## hydroxylated (001) surface of anatase TiO₂ with 4.7 terminal OH groups per nm², N atom (in C4H13N2OTi; bonded to 2 C and Ti; one of 2 alike) of the adsorbed product of the step O-Ti(NMe2)3* + H2O → O-Ti(NMe2)2(OH)* + HNMe2 (earlier: Ti(NMe2)4 binds at O-H and loses NMe2 as HNMe2), coverage 0.78 per nm²
r²SCAN+rVV10 results
remark: the real surface's full reconstruction is left out; the product may have lower forms
distance from N to its nearest bonded C neighbour: 1.44 Å
maximum N–C bond length: 1.45 Å
nitrogen–titanium bond length: 1.90 Å
vertical distance above the highest heavy atom of the adsorbate-free surface: 2.8 Å

## Σ51 (772)[1-10] symmetric tilt grain boundary in bcc Nb
DFT (PBEsol) results
remark: not checked against measurements; may depend on the cell's size
separation energy: 3.90 J/m²

## MeSO3H adsorbed on bare Cu(111), coverage 1.14 per nm², intact
rev-vdW-DF2 results
remark: the same calculation in r2SCAN+rVV10 missed its lab check
adsorption energy (negative if bound): -0.52 eV

## gas-phase silylation reaction Rh(CH₂CHCH₂)₃ + SiHCl₃ → Rh(CH₂CHCH₂)₂(SiCl₃) + CH₃CHCH₂
r²SCAN-D4//ωB97X-D3(BJ) results
remark: not checked against measurements
ΔH‡(298 K) relative to separated reactants on the singlet surface: 24.6 kJ mol⁻¹

## tungsten substituted for molybdenum at the (112)[1-10] symmetrical tilt grain boundary in C11b-structured MoSi₂, substituting on the most compressed Mo site, one solute atom per 0.82 nm²
r2SCAN meta-GGA results
remark: not checked against measurements
ΔE_seg from a substitutional site in bulk MoSi₂ (negative = attractive): 0.02 eV

## Si(100)-(2×1):H, one H per surface dimer atom, reaction Si-H* + Ir(acac)3 → Si-Ir(acac)2* + Hacac (ligand exchange on a hydrogen-ended surface), 1.18 nm² cell
rev-vdW-DF2//r²SCAN+rVV10 results
remark: not checked against measurements
desorption energy of the gaseous product: 0.84 eV

## In-Zn-O in the amorphous phase (In:Zn at. ratio 5:1), In atom (bonded to 6 O; 2.49 Å from the defect) at interstitial H (charge -1; as a hydroxyl; nearest metals Zn at 2.1 Å, In at 2.5 Å, In at 2.5 Å, In at 2.6 Å and In at 3.2 Å)
r2SCAN meta-GGA results
remark: not checked against measurements; a learned potential made the glass; it may ionize in a larger cell; metals trap two of the electrons, and in HSE06 such forms are almost never as stable as charge +1; without the cell's charged background, about 0.2 eV higher per unit of positive charge; with the core hole its sign may differ
In 1s binding energy shift in the initial-state approximation, relative to the In mean in the pristine film: -0.31 eV
initial-state In 1s core-level binding energy shift relative to the same atom in the defect-free structure: -0.20 eV

## amorphous In-Ga-Zn oxide (In:Ga:Zn = 3:1:2), Zn atom (bonded to 3 O; to 4 O without the defect; 1.83 Å from the defect) at an O vacancy (charge 0; the missing O was bonded to 1 In, 1 Ga and 2 Zn; nearest metals Ga at 1.7 Å, Zn at 1.8 Å, Zn at 1.9 Å, In at 2.6 Å and Ga at 3.3 Å)
LAK on r²SCAN geometries results
remark: such values missed their lab check; a learned potential made the glass
⁶⁷Zn NQCC (C_Q): -18.2 MHz

## the gas-phase dissociative electron attachment e⁻ + HBr → Br + H⁻
CCSD(T)//ωB97X-D3(BJ) results
remark: not checked against measurements
E_th (thermochemical, 0 K): 2.94 eV

## H-elimination step cyclo[CCH₂CH₂CHCHCH₂CH₂CH]* → cyclo[CCCH₂CH₂CHCHCH₂CH₂]* + H* on an Ru(0001) slab
harmonic transition-state theory on optB88-vdW//rev-vdW-DF2 results
remark: the same calculation in rev-vdW-DF2 missed its lab check on barriers
log10(k_f/s⁻¹) at 200 °C: 13.0
log10(k_f/s⁻¹) at 300 °C: 13.1
log10(k_f/s⁻¹) at 400 °C: 13.1
log10(k_rev/s⁻¹) at 300 °C, per site at unit coverages: 7.4

## unpassivated clean InAs(110) surface, reaction Be (adatom) + In (top layer) → Be (top layer) + In (adatom) (an adatom's exchange into the top layer), 1.57 nm² cell
r²SCAN+rVV10 results
lower bound on the TS imaginary frequency: 123 cm^-1

## bixbyite In₂O₃, Ga_In, charge 0, on the In site with 6 O at 2.18 Å, atom: In with 6 O at 2.18 to 2.20 Å, 5.1 Å from the defect
r2SCAN meta-GGA results
QTAIM atomic charge of In in the ground state: 1.94 e
Bader charge difference Δq of In (defective minus pristine crystal): 0.00 e

## bare W(110) versus amorphous Si3N4 with 4.3 NH2 and 4.3 NH per nm², initial uptake of tetrakis(dimethylamido)hafnium after the inhibitor benzotriazole (100 Pa; a full layer wherever it stays), precursor at 10 Pa
transition-state theory on optB88-vdW//r²SCAN+rVV10 (no better than guessing on published processes) results
remark: r2SCAN+rVV10 missed its lab check on sticking probabilities; first steps on ideal surfaces, not a film's selectivity; one patch of a glass that a learned potential made; the limits are for a further step that takes 1 s or no time; the slab has a lower form; this approach missed its lab check on selectivity; uptake on Si3N4 may be too low; uptake on W(110) may be too high
lower bound on the base-10 logarithm of the uptake rate on W(110) relative to Si₃N₄ at 150 °C: 38.2
lower bound on the base-10 logarithm of the uptake rate on W(110) relative to Si₃N₄ at 250 °C: 31.3
lower bound on the base-10 logarithm of the uptake rate on W(110) relative to Si₃N₄ at 350 °C: 26.3
orders of magnitude by which uptake on W(110) is faster than on Si₃N₄ at 150 °C, upper limit: 49.2
orders of magnitude by which uptake on W(110) is faster than on Si₃N₄ at 250 °C, upper limit: 40.2
orders of magnitude by which uptake on W(110) is faster than on Si₃N₄ at 350 °C, upper limit: 33.7

## the gas-phase reaction Ba(triaz)2 → Ba(triaz) + triaz, triaz: 1,3-diisopropyltriazenido
a collision-limit estimate on r²SCAN-D4//PBE0-D3(BJ) results
remark: not checked against measurements
log10(k∞,max/s⁻¹) at 200 °C: -17.9
log10(k∞,max/s⁻¹) at 300 °C: -10.9
log10(k∞,max/s⁻¹) at 400 °C: -6.1

## polar o-HfO₂ with 6.25% of the cations replaced by Ce, clamped to the polar phase's (111) plane at +1% biaxial strain, in its own lowest orientation, one quasi-random Hf30Ce2O64 cell
r²SCAN+rVV10 results
remark: not checked against measurements
ΔE relative to the polar Pca2_1 film: 0.0 meV per formula unit

## extra Bi atom in organosilicate low-k glass (SiCOH) with one methyl group bonded to each Si, Fermi level at mid-gap
r2SCAN meta-GGA results
remark: not checked against measurements; the glass is a bond-switching model
most stable charge state: 0.00 e

## amorphous InGaZnO₄ cooled from the melt at 3 K/ps, In atom (bonded to 6 O; to 5 O without the defect; 3.48 Å from the defect) at interstitial H (charge -1; as H on metal; nearest metals Zn at 1.6 Å, Zn at 1.8 Å, Ga at 3.0 Å, Zn at 3.4 Å and Zn at 3.4 Å)
r2SCAN meta-GGA results
remark: such values missed their lab check, which had only other elements; a learned potential made the glass; usually not the lowest form at this charge; includes a lasting rearrangement of the glass
¹¹⁵In C_Q: 263 MHz
η_Q: 0.55

## gas-phase reaction Al(CH3CH(CH2)CH3)2(CH3O) → Al(CH3CH(CH2)CH3)(CH3CHCH2)(CH3O) + CH3
r²SCAN+rVV10//PBE0-D3(BJ) results
remark: not checked against measurements
298 K enthalpy of reaction: 292.3 kJ mol⁻¹

## the first transition state in the aqueous cleavage of the Si-O bond of Si(OSi(OH)3)2(OH)-OSi(OH)3 (a cluster model of SiO2) by water, 3 further explicit waters, in pure water, associative path; at this point: Si-O forms and H transfer
B3LYP-D4/C-PCM results
length of the Si–O bond to the leaving group: 1.669 Å
imaginary-mode frequency ν_i (magnitude): 539 cm^-1
forming Si–O bond distance: 1.886 Å
angle between the forming bond and the leaving-group bond: 86 deg

## the gas-phase reaction BH2(OiPr) → BH3 + Me2CO
PBE0-D3(BJ) results
remark: not checked against measurements
molar enthalpy of reaction, Δ_rH_m, at 298 K: 210.4 kJ mol⁻¹
reaction entropy change at 298 K, 1 bar: 159 J/(mol K)

## reactant complex for the gas-phase reaction of Si(CH₃)₃(OCH₃) with Si(NH₂)(OSiH₃)₃ to give Si(CH₃)₃(NHSi(OSiH₃)₃) and CH₃OH, singlet; second reactant: a molecular model of an amino group on oxide; surface modeled: silicon oxynitride
ωB97X-D3(BJ) results
ΔS(298 K, 1 bar) relative to separated reactants: -199.6 J/(mol K)
Hirshfeld charge of the first reactant fragment: 0.10 e

## conversion of HBr and In(OH)₂(PH₂)(H₂O) to PH₃ and InBr(OH)₂(H₂O) in an aqueous medium, undissociated molecules at 1 mol/L in pure water, no explicit solvent
ωB97M-V/C-PCM//B3LYP-D4 results
remark: checked against only a few measurements
Gibbs free energy of reaction at 25 °C: -78.9 kJ mol⁻¹

## an isolated pair of neutral Ni and Cs atoms, lowest electronic state found, relative to the separate atoms
scalar-relativistic LDA results
remark: not checked against measurements
interatomic potential energy U(r) at r = 0.3 Å: 9281.4 eV
interatomic potential energy U(r) at r = 0.35 Å: 6229.3 eV
interatomic potential energy U(r) at r = 0.4 Å: 4372.4 eV
interatomic potential energy U(r) at r = 0.45 Å: 3092.8 eV
interatomic potential energy U(r) at r = 0.5 Å: 2204.4 eV
interatomic potential energy U(r) at r = 0.6 Å: 1199.7 eV

## bare Mo(110), reaction MoO2Cl2 → MoO2Cl* + Cl* at a full inhibitor layer of trimethoxy(phenyl)silane (bound by SiPh(OMe)3 → SiC9H13O3* + ½ H2; 1.3 per nm²), 1.54 nm² cell, gas at 10 Pa
transition-state theory on optB88-vdW//r²SCAN+rVV10 results
remark: not checked against measurements; an unconfirmed saddle; with estimated vibrations
Arrhenius activation energy for reaction from the adsorbed state (400 °C): 0.28 eV
log10 k_fwd (k_fwd in s⁻¹, adsorbed reactant) at 400 °C: 11.1
lg(k_rev/s⁻¹), T = 400 °C: 8.1
log₁₀ of the forward reaction rate per surface site (s⁻¹) at 400 °C, back reaction ignored: 4.2

## a-In–Ga–Zn–O with cation ratio In:Ga:Zn = 2:3:1, Ga atom (bonded to 4 O; 3.57 Å from the defect) at an O vacancy (charge +2; the missing O was bonded to 2 Ga and 1 Zn; nearest metals Zn at 1.6 Å, Ga at 2.4 Å, Ga at 2.7 Å, Zn at 3.5 Å and Ga at 3.5 Å)
HSE06 on r²SCAN geometries results
remark: such values missed their lab check; a learned potential made the glass; the sign means little, as η is near 1
⁷¹Ga quadrupole coupling C_Q (eQV_zz/h): -20.0 MHz

## N vacancy near the interface of Si₃N₄ on polar Al₀.₂₅Ga₀.₇₅N surfaces, 5.3 Å into the amorphous Si3N4 from interface 2, the N face, (000-1), of Al0.25Ga0.75N against Si3N4, at a site bonded to 3 Si
HSE06 hybrid DFT results
remark: one site in one model; a metastable level; a lower state of another sort isn't counted; this method missed its lab check
thermodynamic charge transition level ε(0/-1) referenced to the Al₀.₂₅Ga₀.₇₅N valence band maximum: 2.88 eV
conduction band minimum of Al₀.₂₅Ga₀.₇₅N minus the (0/-1) charge transition level: 0.84 eV
0/-1 CTL referenced to the VBM of amorphous Si₃N₄: 2.18 eV
(0/-1) charge transition level below the CBM of amorphous Si₃N₄: 2.27 eV

## β-Si3N4(0001) with 6.0 NH2 and 6.0 NH per nm², band of the antisymmetric Si-N stretch of NH bonded to two Si (one mode per cell) at the reacting site after the step N-H* + SiMe2(NMe2)2 → N-SiMe(NMe2)2* + CH4, 1.5 nm² cell
r²SCAN+rVV10 results
remark: not checked against measurements; the product may have lower forms
I_IR per cell (E ⊥ surface): 110 km/mol

## gas-phase dissociative ionization e⁻ + MoMeF4 → MoMeF3 + F⁺ + 2 e⁻
r²SCAN-D4//ωB97X-D3(BJ) results
remark: not checked against measurements
E_th (thermochemical, 0 K): 21.90 eV

## PSG with a 1:8 P:Si atomic ratio (modeled as Si₃₂P₄O₇₄), reaction P-O + HF → P-F + H-O of one molecule with one P-O bond, at one 1.58 Å bond picked for a low transition state, with the attacked P bonded to 4 O, and the leaving O to 1 P and 1 Si at an angle of 137° to the bond
PBE0-D3(BJ) on r²SCAN+rVV10 geometries results
remark: not checked against measurements; the glass is a bond-switching model
insertion energy of the intact molecule from the gas phase to a site beside the bond in the empty glass: -0.69 eV

## amorphous In-Ga-Zn oxide (In:Ga:Zn = 1:1:2), In atom (neighbours O at 2.08, 2.09, 2.23 and 2.37 Å; H at 1.73 Å; nearest metal Zn at 2.87 Å; 1.73 Å from the defect) at an O vacancy holding two H (charge 0; as two H on metals; the missing O was bonded to 1 In and 3 Zn; nearest metals Zn at 1.8 Å, In at 2.1 Å, Zn at 2.1 Å, Zn at 2.6 Å and Zn at 3.5 Å)
r2SCAN meta-GGA results
remark: such values missed their lab check, which had only other elements; a learned potential made the glass
¹¹⁵In C_Q: -341 MHz
η_Q: 0.72

## Be/Si co-substituted wurtzite GaN with cation-site fractions of 8.33% Be and 8.33% Si, stress-free, one quasi-random Ga40Be4Si4N48 cell, single domain
DFT-LDA results
remark: not checked against measurements
stress-form piezoelectric constant (e33): 0.71 C/m2
stress-form piezoelectric constant (e31): -0.45 C/m2
stress-form piezoelectric constant (e15): -0.28 C/m2
e31,f: -0.62 C/m2

## GaP (F-43m, cubic), substitutional Bi solute on the P site at a coherent (111) twin boundary, a rotation twin, charge 0, relative to its site in the bulk
PBEsol on rescaled r²SCAN geometries (VASP) results
remark: not checked against measurements
segregation energy in a hexagonally stacked layer 1.2 Å from the fault centre towards the cation face: -0.039 eV
segregation energy E_seg (negative if favorable) in locally cubic stacking, 2.0 Å from the fault center on the anion-face side: -0.009 eV